Relaxed structures from a DFT study of C on N's site at the threading screw (c-type) dislocation in AlN (P63mc)

They can include metastable forms and reference structures, such as a clean host or a free molecule. Learned potentials proposed many of the starting structures, and made any amorphous part.

The defect in the dipole's cell (Al336CN335, charge +1), relaxed in r2SCAN:
672
Lattice="17.0646 -18.8737 2.4891 20.2065 18.8737 -2.4891 0 0 9.9566" pbc="T T T"
N 26.642 11.685 -1.418
N 17.35 11.71 -1.305
N 15.762 14.428 -1.27
N 20.447 11.704 -1.19
N 23.547 11.699 -1.231
N 18.874 14.424 -1.061
Al 14.229 9.898 -1.01
N 21.99 14.41 -1.03
Al 26.671 9.884 -0.879
Al 15.803 7.227 -0.822
Al 25.115 7.196 -0.764
Al 17.344 9.902 -0.754
Al 15.768 12.589 -0.799
N 20.417 17.114 -0.763
Al 18.9 7.198 -0.65
Al 23.56 9.892 -0.692
Al 25.116 12.582 -0.671
Al 17.351 4.507 -0.564
Al 23.567 4.5 -0.55
Al 22.008 7.195 -0.632
Al 20.451 9.894 -0.648
Al 18.889 12.595 -0.597
Al 22.003 12.588 -0.561
Al 20.455 4.503 -0.483
Al 17.308 15.289 -0.449
Al 20.437 15.281 -0.36
N 34.324 1.789 -0.209
N 4.908 4.51 -0.099
Al 1.788 0.886 0.112
Al 4.889 0.886 0.102
N 7.978 4.618 0.101
Al 14.124 -0.922 0.193
Al 26.425 -0.891 0.202
Al 35.936 0.877 0.175
N 31.044 1.707 0.182
N 9.333 2.075 0.174
N 32.816 4.483 0.232
Al 29.127 -1.228 0.265
Al 7.936 0.932 0.255
Al 32.763 0.858 0.325
N 9.6 7.213 0.405
Al 15.774 -3.579 0.487
Al 25.068 -3.59 0.492
Al 6.451 3.6 0.487
N 11.068 -4.499 0.6
N 11.16 4.505 0.589
N 11.161 9.905 0.552
N 29.724 -4.471 0.708
Al 11.065 1.501 0.67
N 29.71 4.501 0.656
Al 12.67 -3.526 0.821
Al 7.98 6.353 0.811
N 12.712 7.209 0.764
Al 26.598 -6.35 0.898
Al 31.299 3.553 0.926
Al 9.448 3.772 0.885
N 28.19 7.192 0.865
N 14.26 9.91 0.891
Al 28.022 -3.728 0.951
N 12.877 1.961 1.035
N 26.634 9.879 1.02
N 7.975 -4.483 1.058
N 26.627 4.49 1.083
N 14.287 4.555 1.094
N 15.82 7.216 1.079
N 25.087 7.189 1.133
N 17.36 9.911 1.144
N 15.803 12.624 1.096
Al 11.134 -6.282 1.178
N 9.556 -1.736 1.226
N 28.221 1.751 1.167
Al 11.12 6.305 1.169
N 23.542 9.898 1.208
N 25.089 12.599 1.231
Al 9.575 -8.988 1.316
Al 29.72 -6.286 1.287
N 31.18 -1.695 1.321
N 17.353 4.476 1.336
Al 29.78 6.29 1.27
N 18.905 7.188 1.25
N 21.999 7.186 1.27
Al 12.676 8.999 1.326
N 20.451 9.9 1.252
N 18.901 12.616 1.301
N 21.995 12.607 1.338
N 4.893 -4.471 1.354
N 20.452 4.474 1.419
N 23.553 4.474 1.352
N 17.34 15.326 1.439
Al 9.564 -3.617 1.514
N 6.419 -1.772 1.535
N 25.117 1.765 1.51
Al 28.217 3.639 1.531
Al 28.223 8.985 1.459
Al 14.227 11.691 1.497
N 20.44 15.309 1.537
Al 8.016 -6.297 1.552
N 15.78 1.749 1.57
N 22.013 1.768 1.649
Al 12.708 3.681 1.556
Al 14.24 6.344 1.576
Al 26.664 6.302 1.617
Al 15.79 9.008 1.63
Al 31.222 -3.602 1.684
N 3.332 -1.766 1.685
N 34.324 -1.729 1.7
Al 29.807 0.972 1.708
N 18.896 1.768 1.654
Al 25.107 8.985 1.71
Al 26.652 11.655 1.665
Al 17.339 6.297 1.81
Al 23.558 6.293 1.842
Al 18.895 8.992 1.804
Al 22.002 8.991 1.832
Al 17.339 11.694 1.769
Al 23.554 11.686 1.847
Al 15.766 14.39 1.795
Al 6.464 -3.606 1.922
N 29.873 -0.978 1.863
Al 15.779 3.606 1.908
Al 25.119 3.606 1.919
Al 20.449 6.294 1.902
Al 20.446 11.689 1.885
N 17.318 -0.93 1.98
N 20.453 -0.923 1.963
N 23.593 -0.923 1.99
N 1.781 0.926 2.012
N 4.891 0.933 2.007
Al 18.882 14.387 2.014
Al 21.997 14.382 2.046
Al 3.349 -3.597 2.09
N 14.106 -0.976 2.113
N 26.749 -0.914 2.074
N 7.941 0.945 2.12
N 35.926 0.932 2.071
Al 18.892 3.601 2.062
Al 22.005 3.6 2.065
N 18.888 -3.61 2.247
Al 7.874 -0.882 2.229
Al 10.665 -0.713 2.204
Al 14.146 0.946 2.18
Al 26.641 0.916 2.168
N 32.744 0.985 2.24
N 18.857 -14.377 2.346
N 22.014 -3.605 2.258
Al 4.882 -0.909 2.348
Al 17.328 0.91 2.324
Al 20.45 0.912 2.347
Al 23.568 0.919 2.324
Al 20.427 17.072 2.31
N 15.729 -14.385 2.447
N 20.442 -6.289 2.431
N 15.762 -3.618 2.382
N 25.145 -3.591 2.398
Al 1.782 -0.907 2.399
Al 32.769 -0.886 2.419
Al 35.926 -0.906 2.423
N 10.973 1.003 2.433
N 6.469 3.625 2.393
N 17.31 -11.691 2.523
N 20.425 -11.676 2.49
N 18.876 -8.988 2.52
N 17.325 -6.299 2.487
N 23.565 -6.283 2.529
N 23.525 -11.638 2.609
N 15.766 -9.005 2.634
N 21.988 -8.969 2.552
Al 18.888 -1.779 2.649
N 14.193 -11.687 2.701
N 25.111 -8.975 2.738
N 14.212 -6.338 2.688
N 12.642 -3.68 2.726
Al 15.753 -1.767 2.719
Al 22.018 -1.775 2.657
Al 3.344 1.784 2.69
N 9.553 3.7 2.744
N 8.026 6.331 2.71
N 26.677 -6.275 2.799
N 28.239 -3.548 2.834
Al 25.177 -1.755 2.757
Al 6.429 1.788 2.782
Al 34.393 1.78 2.841
N 31.296 3.684 2.818
Al 17.31 -15.296 2.897
Al 20.416 -15.293 2.868
N 12.644 -8.993 2.887
Al 20.448 -4.47 2.899
Al 18.875 -12.595 3.042
N 11.079 -11.683 2.998
Al 17.339 -4.477 2.958
Al 23.567 -4.46 2.979
Al 4.904 4.489 2.975
Al 14.202 -15.306 3.076
Al 15.771 -12.599 3.147
Al 21.971 -12.582 3.085
Al 17.335 -9.897 3.147
Al 20.432 -9.881 3.108
Al 18.89 -7.18 3.065
Al 21.99 -7.165 3.091
N 11.086 -6.3 3.079
Al 28.458 -1.705 3.068
Al 9.492 1.853 3.051
N 11.162 6.281 3.07
Al 23.522 -9.86 3.224
N 9.536 -8.989 3.214
Al 15.795 -7.204 3.191
N 29.784 -6.252 3.187
Al 14.249 -4.536 3.171
Al 7.976 4.526 3.231
N 29.743 6.305 3.171
N 12.716 8.974 3.226
Al 14.23 -9.893 3.328
Al 25.09 -7.173 3.276
Al 26.655 -4.457 3.28
Al 12.729 -1.956 3.309
Al 32.894 4.538 3.287
Al 12.668 -12.591 3.391
N 9.422 -3.723 3.383
Al 31.41 1.959 3.413
N 28.118 3.708 3.399
N 28.194 8.991 3.359
N 14.286 11.66 3.395
Al 26.638 -9.871 3.479
Al 12.683 -7.199 3.476
N 7.956 -6.328 3.452
N 12.677 3.528 3.454
N 14.256 6.275 3.471
N 26.622 6.318 3.518
Al 9.567 7.194 3.475
N 15.818 8.974 3.529
Al 11.125 -9.892 3.622
Al 28.196 -7.177 3.596
N 31.321 -3.485 3.567
N 29.684 1.219 3.565
N 25.086 8.992 3.611
Al 11.129 9.885 3.631
N 26.635 11.673 3.566
Al 11.103 -4.509 3.665
Al 11.077 4.497 3.686
Al 29.771 4.523 3.743
N 17.356 6.269 3.709
N 23.542 6.278 3.743
N 18.911 8.977 3.704
N 22 8.986 3.733
N 17.377 11.675 3.666
N 23.548 11.701 3.748
N 15.862 14.358 3.687
Al 9.569 -7.205 3.835
Al 29.748 -4.486 3.807
N 6.423 -3.574 3.831
N 10.963 -1.374 3.797
N 15.795 3.564 3.799
N 25.088 3.577 3.824
N 20.452 6.274 3.802
N 20.458 11.694 3.786
Al 12.667 7.188 3.853
Al 28.22 7.206 3.937
N 18.915 14.399 3.914
N 22.005 14.408 3.948
N 3.331 -3.569 3.989
N 26.585 0.882 4.021
N 18.897 3.573 3.96
N 21.995 3.573 3.963
Al 14.236 9.87 3.974
N 7.896 -0.867 4.076
N 14.141 0.867 4.095
Al 28.046 1.991 4.099
Al 14.206 4.488 4.148
Al 26.664 9.88 4.103
Al 7.965 -4.591 4.174
Al 9.284 -2.052 4.207
N 4.869 -0.876 4.247
N 17.325 0.877 4.216
N 20.448 0.882 4.245
N 23.552 0.886 4.221
Al 26.634 4.567 4.199
Al 15.784 7.186 4.157
Al 25.1 7.212 4.217
Al 17.348 9.876 4.222
Al 15.808 12.548 4.172
N 20.456 17.109 4.212
N 1.773 -0.878 4.298
N 32.723 -0.857 4.291
N 35.92 -0.874 4.315
Al 12.483 1.77 4.257
Al 18.893 7.186 4.326
Al 22.001 7.194 4.347
Al 20.451 9.887 4.33
Al 23.556 9.896 4.286
Al 25.117 12.585 4.307
Al 4.897 -4.5 4.432
Al 17.324 4.492 4.411
Al 23.553 4.501 4.429
Al 18.903 12.577 4.38
Al 22.008 12.587 4.417
N 18.918 -1.808 4.548
Al 20.444 4.496 4.495
Al 17.362 15.26 4.517
Al 31.126 -1.866 4.625
N 15.821 -1.823 4.614
N 22.051 -1.802 4.554
N 3.366 1.809 4.59
Al 15.722 1.802 4.591
Al 25.112 1.815 4.635
Al 20.459 15.277 4.616
Al 6.425 -1.806 4.671
N 25.249 -1.787 4.652
Al 34.341 -1.798 4.749
N 6.507 1.81 4.683
Al 18.879 1.806 4.722
Al 22.001 1.808 4.729
N 34.419 1.813 4.737
N 17.304 -15.263 4.797
N 20.42 -15.261 4.768
N 20.471 -4.489 4.8
Al 3.335 -1.805 4.769
N 18.876 -12.577 4.942
N 17.348 -4.504 4.858
N 23.618 -4.478 4.886
N 9.69 1.858 4.908
N 4.932 4.499 4.878
N 14.189 -15.258 4.971
N 15.76 -12.577 5.047
N 21.987 -12.566 4.986
N 17.333 -9.895 5.047
N 20.443 -9.878 5.01
N 18.897 -7.19 4.966
N 22.016 -7.174 4.993
Al 17.366 -0.883 5.049
Al 20.473 -0.883 5.032
Al 23.615 -0.876 5.04
N 23.553 -9.865 5.123
N 15.796 -7.226 5.09
N 14.276 -4.612 5.067
N 12.92 -2.071 5.141
C 28.894 -1.611 5.085
Al 26.864 -0.862 5.099
Al 1.81 0.886 5.09
Al 4.926 0.883 5.09
N 8.054 4.516 5.121
Al 17.301 -17.091 5.207
N 14.213 -9.88 5.228
N 25.138 -7.182 5.172
N 26.769 -4.475 5.165
Al 14.319 -0.928 5.218
Al 8.121 0.925 5.185
Al 35.982 0.883 5.151
N 31.516 2.032 5.225
N 32.882 4.582 5.189
N 12.654 -12.545 5.285
Al 18.909 -3.575 5.324
Al 22.026 -3.571 5.333
Al 18.871 -14.393 5.423
N 26.676 -9.883 5.377
N 12.654 -7.203 5.378
Al 15.805 -3.594 5.447
Al 32.931 0.903 5.374
N 9.612 7.193 5.373
Al 15.771 -14.392 5.526
N 11.095 -9.885 5.522
N 28.257 -7.198 5.494
Al 20.449 -6.27 5.508
Al 25.16 -3.56 5.494
Al 6.474 3.581 5.481
N 11.16 9.875 5.529
Al 17.333 -11.694 5.6
Al 20.428 -11.683 5.567
Al 18.889 -8.982 5.596
Al 21.985 -8.968 5.631
Al 17.35 -6.284 5.56
Al 23.558 -6.266 5.607
N 11.092 -4.498 5.564
Al 11.189 -1.496 5.646
Al 29.834 1.332 5.597
N 11.181 4.5 5.58
N 29.747 4.51 5.649
Al 23.516 -11.665 5.694
Al 15.8 -9.001 5.713
N 9.54 -7.197 5.736
N 29.906 -4.548 5.694
Al 14.237 -11.673 5.777
Al 25.09 -8.978 5.812
Al 14.275 -6.345 5.781
Al 9.579 3.529 5.805
Al 8.017 6.293 5.781
N 12.71 7.189 5.75
N 28.192 7.208 5.839
Al 26.667 -6.282 5.861
Al 12.807 -3.767 5.854
Al 28.326 -3.578 5.884
N 28.074 1.926 5.939
N 14.266 9.881 5.873
Al 12.683 -8.99 5.964
N 9.375 -1.954 6.019
Al 31.414 3.714 5.982
N 14.275 4.487 6.031
N 26.645 9.902 6.003
Al 11.129 -11.673 6.082
Al 11.133 -6.297 6.143
N 7.965 -4.547 6.079
N 26.629 4.536 6.101
N 15.816 7.19 6.053
N 25.087 7.207 6.117
N 17.369 9.884 6.123
N 15.838 12.557 6.074
N 12.694 1.741 6.194
Al 11.117 6.282 6.16
Al 29.781 6.308 6.242
N 18.908 7.182 6.228
N 22.002 7.187 6.249
N 20.456 9.896 6.231
N 23.546 9.906 6.187
N 25.101 12.611 6.207
Al 9.576 -8.988 6.292
Al 29.763 -6.318 6.292
N 4.896 -4.466 6.332
N 17.354 4.478 6.314
N 23.555 4.473 6.33
Al 12.677 8.981 6.306
N 18.912 12.601 6.282
N 22.003 12.608 6.318
N 20.455 4.475 6.396
Al 28.23 9 6.437
N 17.364 15.294 6.422
Al 9.544 -3.674 6.537
N 31.482 -1.844 6.473
N 25.139 1.746 6.538
N 15.827 1.776 6.495
Al 12.686 3.62 6.487
Al 28.211 3.642 6.518
Al 14.235 6.298 6.531
Al 14.238 11.664 6.469
N 20.454 15.306 6.517
Al 8.012 -6.337 6.554
N 34.45 -1.771 6.644
N 6.472 -1.743 6.568
N 18.908 1.772 6.624
N 22.015 1.771 6.63
Al 26.666 6.33 6.609
Al 15.791 8.986 6.605
Al 26.676 11.69 6.643
Al 31.37 -3.687 6.701
N 3.357 -1.762 6.67
Al 25.113 9.003 6.691
Al 17.342 6.295 6.789
Al 23.563 6.296 6.819
Al 18.902 8.983 6.783
Al 22.009 8.991 6.81
Al 17.357 11.662 6.75
Al 23.565 11.693 6.825
Al 15.823 14.301 6.789
Al 6.473 -3.601 6.901
N 20.462 -0.922 6.934
N 23.574 -0.93 6.936
Al 29.968 -0.899 6.889
Al 15.785 3.61 6.885
Al 25.125 3.604 6.895
Al 20.453 6.293 6.88
Al 20.457 11.685 6.864
N 26.753 -1.008 7.022
N 17.358 -0.929 6.955
N 1.81 0.927 6.991
N 4.935 0.934 6.986
Al 18.897 3.602 7.035
Al 22.008 3.602 7.043
Al 18.903 14.374 6.992
Al 22.012 14.383 7.025
N 17.311 -17.064 7.107
Al 3.36 -3.595 7.072
N 14.312 -0.939 7.082
Al 26.751 0.924 7.112
N 35.974 0.928 7.054
N 8.145 0.98 7.106
N 18.899 -3.611 7.226
N 22.016 -3.611 7.234
Al 8.108 -0.942 7.172
Al 11.576 0.727 7.172
Al 14.37 0.887 7.191
N 32.921 0.9 7.246
N 18.872 -14.377 7.324
Al 4.925 -0.906 7.33
Al 17.362 0.912 7.296
Al 20.457 0.912 7.321
Al 23.57 0.911 7.288
Al 20.45 17.069 7.292
N 15.756 -14.371 7.426
N 20.445 -6.296 7.409
N 15.784 -3.62 7.354
N 25.137 -3.625 7.391
N 11.284 -0.99 7.402
Al 1.809 -0.906 7.379
Al 32.946 -0.939 7.36
Al 35.981 -0.912 7.399
N 29.931 0.853 7.371
N 6.49 3.62 7.377
N 17.32 -11.686 7.501
N 20.434 -11.682 7.469
N 18.882 -8.99 7.497
N 21.993 -8.985 7.531
N 17.333 -6.302 7.462
N 23.56 -6.301 7.506
N 23.545 -11.677 7.59
N 15.774 -8.994 7.614
Al 18.904 -1.78 7.629
Al 22.003 -1.779 7.627
N 14.215 -11.655 7.678
N 25.105 -9.008 7.709
N 26.658 -6.364 7.748
N 14.228 -6.324 7.682
N 28.224 -3.787 7.741
N 12.7 -3.693 7.714
Al 15.822 -1.784 7.739
Al 25.086 -1.771 7.688
Al 3.37 1.784 7.665
Al 6.5 1.77 7.718
N 9.608 3.684 7.711
N 8.037 6.338 7.673
Al 20.431 -15.295 7.845
Al 34.438 1.774 7.843
Al 17.326 -15.294 7.876
N 12.649 -8.981 7.865
Al 17.349 -4.483 7.933
Al 20.448 -4.477 7.877
N 31.317 3.591 7.866
Al 14.227 -15.283 8.04
Al 18.882 -12.596 8.021
N 11.091 -11.663 7.985
Al 18.892 -7.184 8.044
N 11.091 -6.274 8.045
Al 23.546 -4.481 7.963
Al 12.76 -1.846 8.017
Al 4.915 4.48 7.957
Al 15.781 -12.588 8.124
Al 21.98 -12.595 8.066
Al 17.34 -9.895 8.127
Al 20.434 -9.888 8.087
Al 21.987 -7.18 8.07
Al 27.971 -2.04 8.133
Al 31.305 1.721 8.12
N 11.165 6.303 8.062
N 29.741 6.269 8.142
Al 23.525 -9.891 8.199
N 9.541 -8.968 8.193
Al 15.804 -7.199 8.178
Al 25.073 -7.216 8.247
N 29.785 -6.318 8.19
Al 26.612 -4.579 8.221
Al 14.276 -4.519 8.198
Al 8.003 4.538 8.16
N 12.715 8.991 8.205
Al 14.239 -9.875 8.31
Al 9.518 1.959 8.297
Al 32.898 4.483 8.297
N 28.197 8.98 8.338
Al 12.699 -12.544 8.378
Al 12.686 -7.187 8.449
N 7.996 -6.269 8.449
N 9.574 -3.52 8.437
N 28.195 3.525 8.43
N 12.827 3.727 8.357
N 14.294 6.334 8.432
N 14.256 11.699 8.367
Al 26.634 -9.896 8.454
N 26.648 6.279 8.506
Al 9.568 7.196 8.459
N 15.818 9.008 8.505
Al 11.128 -9.876 8.604
Al 28.182 -7.214 8.578
N 31.397 -3.726 8.571
N 29.737 -1.439 8.61
Al 11.147 4.511 8.645
N 25.095 8.986 8.589
Al 11.122 9.883 8.609
Al 11.175 -4.491 8.662
Al 29.797 4.483 8.72
N 17.365 6.285 8.691
N 23.551 6.275 8.719
N 18.907 8.992 8.685
N 22.001 8.988 8.711
Al 9.586 -7.183 8.826
Al 29.727 -4.541 8.768
N 6.454 -3.558 8.792
N 11.284 1.38 8.773
N 15.824 3.58 8.795
N 25.099 3.566 8.79
N 20.456 6.28 8.781
Al 12.683 7.207 8.819
N 18.913 3.577 8.935
N 22.005 3.578 8.942
Al 28.231 7.191 8.923
N 3.35 -3.567 8.971
N 26.694 0.835 9.038
N 14.348 0.871 9.039
Al 8.045 -4.483 9.132
N 8.11 -0.863 9.088
Al 14.285 4.595 9.146
Al 9.77 -1.767 9.25
N 4.922 -0.873 9.223
N 32.852 -0.933 9.246
N 17.373 0.879 9.196
N 20.459 0.883 9.222
N 23.558 0.88 9.186
Al 28.266 1.821 9.227
Al 12.963 2.056 9.179
Al 26.673 4.503 9.154
Al 31.368 -1.991 9.266
N 1.794 -0.879 9.279
N 35.947 -0.884 9.303
Al 4.926 -4.487 9.408
N 18.868 -1.808 9.531
N 21.962 -1.809 9.529
Al 6.528 -1.798 9.588
N 15.735 -1.808 9.642
N 24.975 -1.822 9.582
N 3.337 1.811 9.565
N 6.431 1.827 9.614
Al 15.821 1.81 9.63
Al 25.135 1.815 9.566
N 20.432 -15.261 9.745
Al 3.37 -1.802 9.74
Al 18.906 1.812 9.708
Al 22.011 1.815 9.702
N 17.315 -15.263 9.777
N 17.314 -4.499 9.837
N 20.436 -4.496 9.779
Al 34.4 -1.825 9.75
N 14.202 -15.269 9.943
N 18.875 -12.577 9.921
N 18.879 -7.19 9.946
N 23.544 -4.509 9.861
N 27.673 -2.16 9.942
N 12.554 -1.856 9.875
N 15.759 -12.578 10.026
N 21.988 -12.575 9.966
N 17.322 -9.889 10.027
N 20.434 -9.882 9.988
N 21.992 -7.188 9.97
Al 17.316 -0.879 10.041
Al 20.419 -0.879 10.018
Al 23.476 -0.866 10.04
N 23.539 -9.881 10.098
N 15.766 -7.201 10.076
N 25.089 -7.233 10.148
N 26.596 -4.637 10.117
N 14.193 -4.516 10.09
Al 17.325 -17.09 10.188
N 14.203 -9.886 10.21
N 12.65 -12.582 10.279
N 12.637 -7.198 10.348
Al 18.88 -3.577 10.304
Al 21.981 -3.577 10.314
Al 18.877 -14.393 10.401
N 26.667 -9.888 10.356
Al 15.773 -14.394 10.499
Al 20.427 -11.687 10.545
N 11.091 -9.894 10.503
N 28.219 -7.207 10.48
Al 17.333 -6.279 10.544
Al 20.432 -6.274 10.488
Al 17.329 -11.692 10.579
Al 18.881 -8.982 10.575
Al 21.976 -8.975 10.608
Al 23.53 -6.284 10.584
Al 23.517 -11.673 10.665
Al 15.784 -8.99 10.693
N 9.542 -7.192 10.724
Al 14.231 -11.685 10.76
Al 25.071 -9.003 10.793
Al 14.231 -6.294 10.753
Al 12.677 -8.986 10.943
Al 11.124 -11.689 11.056
N 17.276 -17.069 12.091
